Computed values

| crystal | space group | theory | remark | energy of mixing from Mg2NiO4 and Mg2NiS4 in the Cmmm structure [meV/atom] |
|---|---|---|---|---|
| orthorhombic Mg2NiS3O | Amm2 | hybrid DFT (HSE06) | doubtful: it includes the strain energy of another functional's geometry | 109.9 |